| crystal | space group | theory | shear modulus [GPa] | Young's modulus [GPa] | experimental value |
|---|---|---|---|---|---|
| tetragonal Ta3V3C | I41/amd | r²SCAN | 93 | 243 | - |
| tetragonal CaPr2YZn2 | P4/mmm | r²SCAN | 20 | 51 | - |
| orthorhombic SrN4 | Pnma | r²SCAN | 30 | 76 | - |
| Hf2Zr3B10 | P6/mmm | r²SCAN | 245 | 553 | - |
| ZnGa3Ge2Te2 | C2 | r2SCAN+rVV10 | 21 | 55 | - |
| rhombohedral LaSn6Ru3IrTe6 | R3 | r²SCAN | 51 | 127 | - |
| δ-dinickel silicide | - | r²SCAN | 72 | 195 | Young's modulus 160.88 GPa |
| monoclinic Rb3Cd7TlIn3Sb13 | Cm | r2SCAN+rVV10 | 20 | 50 | - |
| CaYPd6B | F-43m | r²SCAN | 41.1 | 112 | - |
| chalcopyrite In0.5Ga0.5As | - | r2SCAN+rVV10 | 37 | 93 | - |
| orthorhombic Y2CrO5 | Pnma | r²SCAN | 71 | 183 | - |
| monoclinic Pb4MgSe5 | C2/m | r2SCAN+rVV10 | 29 | 74 | - |
| hexagonal Zr2V3Al | P63/mmc | r²SCAN | 43 | 114 | - |
| MgSiBP3 | Cc | r²SCAN | 56 | 142 | - |
| tetragonal SrCaTi2Pd4Sb4 | I-4 | r²SCAN | 41 | 107 | - |
| tetragonal BaLa2ZnO5 | I4/mcm | r²SCAN | 59 | 152 | - |